formula, space group, functional, result
LaNi4Sb2, P42/mnm, DFT-r2SCAN, La 5d partial density of states at the Fermi level per eV per La atom 0.52; La 4f partial density of states at the Fermi level per eV per La atom 0.074; Ni 3d partial density of states at the Fermi level per eV per Ni atom 0.98; Sb 5s partial density of states at the Fermi level per eV per Sb atom 0.026; Sb 5p partial density of states at the Fermi level per eV per Sb atom 0.39
Mn2BrF3, No. 164, DFT-HSE06, computed band-gap energy 4.31 eV
Al2BaGe2, No. 139, DFT-r2SCAN, size of the Al NMR quadrupolar coupling C_Q 4.55 MHz; frequency of the uppermost Al NQR line 1.36 MHz; EFG V_zz (Ge) -10.3 ×10²¹ V/m²; η of the EFG at Ge 0.00; size of the Ge NMR quadrupolar coupling C_Q 48.8 MHz; frequency of the uppermost Ge NQR line 8.13 MHz
NiCo3Y2As4, No. 115, DFT-r2SCAN, E_F-referenced center of mass of the occupied As 4s partial DOS -12.16 eV; As 4p electron count per atom (filled states) 3.7; E_F-referenced center of mass of the occupied As 4p partial DOS -4.54 eV
MgLaRbCl6, No. 163, r2SCAN+rVV10, avg. Bader charge (Rb) 0.88 e; avg. Bader charge (La) 2.13 e; avg. Bader charge (Mg) 1.74 e; avg. Bader charge (Cl) -0.79 e
SnRhMn, No. 194, DFT-r2SCAN, shortest Rh–Sn bond length 2.61 angstrom; first-neighbor distance r(Mn–Mn) 2.81 angstrom
V2SrO5, No. 59, r2SCAN+U, 11 component of the elastic stiffness tensor in Voigt notation 186 GPa; 12 component of the elastic stiffness tensor in Voigt notation 98.8 GPa; 13 component of the elastic stiffness tensor in Voigt notation 48.2 GPa; 22 component of the elastic stiffness tensor in Voigt notation 157 GPa; 23 component of the elastic stiffness tensor in Voigt notation 40.0 GPa; 33 component of the elastic stiffness tensor in Voigt notation 57.9 GPa
C12H10Cl2N2, No. 2, r2SCAN+rVV10, mean atomic volume 9.9 Å³ per atom